First-principles data

- HfTiN(11-20) surface in No. 156, film thickness 6.2 Å: SOGGA (remark: doubtful: it includes the strain energy of another functional's geometry) γ_surf 2.58 J/m^2
- CuGeAsSe(11-20) surface in No. 160, film thickness 5.9 Å: BEEF-vdW (remark: doubtful: it includes the strain energy of another functional's geometry) γ_surf 0.51 J/m^2
- K2Li3Br5 in C2/m, (010) surface, 4.2 Å film: hybrid DFT (HSE06) γ_surf 0.15 J/m^2
- ScNb2B4(010) surface in No. 71, film thickness 8.4 Å: vdW-DF3-opt2 (remark: doubtful: it includes the strain energy of another functional's geometry) γ_surf 3.99 J/m^2
- InHBr(110) surface in No. 12, film thickness 12.7 Å: hybrid DFT (HSE06) (remark: doubtful: it includes the strain energy of another functional's geometry) γ_surf 0.05 J/m^2
- CoCu2Al2(110) surface in No. 107, film thickness 4.2 Å: DFT (PBEsol) γ_surf 1.56 J/m^2
- Ag7Cu2(100) surface in No. 12, film thickness 4.3 Å: hybrid DFT (HSE06) (remark: doubtful: it includes the strain energy of another functional's geometry) γ_surf 0.98 J/m^2
- AgMnBr3 in C2/m, (010) surface, 12.2 Å film: hybrid DFT (HSE06) γ_surf 0.11 J/m^2
- LiScAuAl(110) surface in No. 216, film thickness 6.8 Å: DFT-LDA (remark: doubtful: it includes the strain energy of another functional's geometry) γ_surf 1.55 J/m^2
- Mg3Y3Pt2Al(10-10) surface in No. 189, film thickness 19.3 Å: rVV10 (remark: doubtful: it includes the strain energy of another functional's geometry) γ_surf 1.32 J/m^2
- Ta3Mo4(101) surface in No. 139, film thickness 9.5 Å: EAM (force field) γ_surf 2.51 J/m^2
- Mg3RhAl3Si2(10-10) surface in No. 189, film thickness 17.4 Å: DFT-LDA (remark: doubtful: it includes the strain energy of another functional's geometry) γ_surf 1.11 J/m^2
- In2AlN3(11-20) surface in No. 164, film thickness 6.3 Å: PET-OMat-S (machine-learned potential) γ_surf 1.32 J/m^2
- V2TiO5 in Cmcm, (010) surface, 9.6 Å film: HSE12 (remark: doubtful: it includes the strain energy of another functional's geometry) γ_surf 1.11 J/m^2
- VMoN in P4/nmm, (100) surface, 5.8 Å film: vdW-DF2 (remark: doubtful: it includes the strain energy of another functional's geometry) γ_surf 2.20 J/m^2
- LaCO(010) surface in No. 12, film thickness 4.0 Å: DFT (PBEsol) γ_surf 0.79 J/m^2
- Al2B2N3As(010) surface in No. 8, film thickness 5.3 Å: DFT (PBEsol) γ_surf 1.27 J/m^2
- RbHgF2Br(110) surface in No. 11, film thickness 3.9 Å: DFT-LDA (remark: doubtful: it includes the strain energy of another functional's geometry) γ_surf 0.29 J/m^2
- BaAsF(010) surface in No. 12, film thickness 6.7 Å: hybrid DFT (HSE06) (remark: doubtful: it includes the strain energy of another functional's geometry) γ_surf 0.23 J/m^2
- Ti4AuInC2(11-20) surface in No. 187, film thickness 7.7 Å: WC (remark: doubtful: it includes the strain energy of another functional's geometry) γ_surf 2.40 J/m^2
- CaYPd4Al2 in P-6m2, (11-20) surface, 6.5 Å film: r²SCAN+D3(BJ) γ_surf 1.56 J/m^2
- Pd2AuTe6(11-20) surface in No. 162, film thickness 14.2 Å: PET-OMAD-S (machine-learned potential) γ_surf 0.44 J/m^2
- Fe2Co3(0001) surface in No. 166, film thickness 8.1 Å: DFT (r2SCAN) γ_surf 2.97 J/m^2
- PdCuSn(001) surface in No. 139, film thickness 6.8 Å: optB86b-vdW (remark: doubtful: it includes the strain energy of another functional's geometry) γ_surf 0.95 J/m^2